Computed values

[r2SCAN] amorphous oxide of In and Zn in the atomic ratio 1:1, 36 Zn atoms, undefected host, quenched structure no. 5 (remark: such values missed their lab check; a learned potential made the glass): mean abs(C_Q) of Zn-67 over all sites = 22.1 MHz, average absolute ⁶⁷Zn NQCC (C_Q) across the 29 sites bonded to 4 O atoms = 22.0 MHz, average absolute ⁶⁷Zn NQCC (C_Q) across the 6 sites bonded to 5 O atoms = 17.6 MHz